DFT results

Formula; Case; Method; Remark; Result
thiophene adsorbed on bare RuAl(110); coverage 1.00 per nm², intact; r2SCAN+rVV10; at best metastable, as a reacted form is lower in r2SCAN+rVV10; "shortest bond from adsorbate S to surface Al 2.45 Å; shortest bond from adsorbate S to surface Ru 2.34 Å; shortest bond from adsorbate C to surface Ru 2.14 Å; largest change in S-C bond length on adsorption 0.218 Å; largest change in C-C bond length on adsorption 0.153 Å; largest change in C-H bond length on adsorption 0.021 Å"
HexSH adsorbed on amorphous Al2O3 with 7.2 OH per nm²; intact molecule, surface coverage 0.45 nm^-2; r2SCAN+rVV10; "one small patch, and a learned potential made the glass; the surface is metastable, as it has a lower form"; shortest bond from adsorbate S to surface Al 2.57 Å